DFT results

tetragonal CoCuAl2(110) (P4/mmm, no. 123), 8.2 Å film by PBE => D(E) averaged from about 0.2 eV below to about 0.2 eV above EF 0.488 states/eV per atom, spin polarization around the Fermi energy -11.75 %, maximum local spin moment 0.558 Bohr magnetons
tetragonal CoCu2Al3 (P4/mmm, no. 123), neutral vacant Al site (next to 6 Al and 8 Cu), 24-atom cell, from the pure elements by LDA (remark: doubtful: it includes the strain energy of another functional's geometry) => formation energy E_f 1.2 eV
rhombohedral BiSbTe3 (R3m, no. 160), two-dimensional crystal, 1 layer by PBE+D3(BJ) => conduction band minimum below the vacuum level 4.3 eV
Ta3SnS6 (P63/mcm) by PBEsol => D(E) averaged from about 0.4 eV below to about 0.4 eV above EF 0.260 states/eV per atom
ZnHg3Te4 (P-43m) by MACE-MPA-0 (machine-learned potential) => Debye temperature (elastic) 149.0 K
trigonal Se, substitutional Te impurity, 1 in 27 by PBE+D3(BJ) => ΔE_sub 0.0 eV
3C-SiC (F-43m), (110) surface, 12.3 Å film, hydrogen-capped by r²SCAN+D4 => conduction band minimum below the vacuum level 3.1 eV
tetragonal BaSrBiNbO6 (I-4, no. 82) by PBEsol => formation energy -2.6 eV per atom